First-principles data

Compound  Space group  Method  Maximum phonon frequency [cm^-1]  Maximum ω_LO(Γ) [cm^-1]  Average phonon frequency ⟨ω⟩ [cm^-1]  Equivalent Debye temperature for the first phonon frequency moment [K]  Largest gap in the phonon spectrum [cm^-1]  Zero-point energy correction [meV per atom]
CCPS (CuCrP2S6)  P21/c  r²SCAN+rVV10  619  614  275  528  73  51.2